With transition-state theory on optB88-vdW//r2SCAN+rVV10, we obtain for the reaction [C4H9S]* + Ru(dmbd)(CO)3 → [C4H9S]Ru(dmbd)(CO)2* + CO (Ru(dmbd)(CO)3 = tricarbonyl(2,3-dimethylbutadiene)ruthenium) at a full inhibitor layer of butanethiol (bound by BuSH → C4H9S* + ½ H2; 5.6 per nm²), less one molecule per cell, on clean TiN(100) (1.78 nm² cell, gas at 10 Pa) (remark: not checked against measurements; from a constrained structure, not a true saddle; the reference layer relaxed to a lower form; with estimated vibrations) a log10 of the reaction probability per surface collision at 250 °C of -28.3. Calculations on the gas-phase ligand exchange Ru(C2H5)Cp(CO)2 + SiH2Cl2 → RuCpCl(CO)2 + SiH2ClCH2CH3 with transition-state theory with Eckart tunneling on ωB97M-V//ωB97X-D3(BJ) (remark: not checked against measurements; part of the path wasn't followed, so the barrier may be higher) yield a log10 of the ratio of reaction rate to collision rate at 100 °C in the high-pressure limit of -23.3, a log10 of the ratio of reaction rate to collision rate at 200 °C in the high-pressure limit of -19.6, a log10 of the ratio of reaction rate to collision rate at 300 °C in the high-pressure limit of -17.2 and a log10 of the ratio of reaction rate to collision rate at 400 °C in the high-pressure limit of -15.5.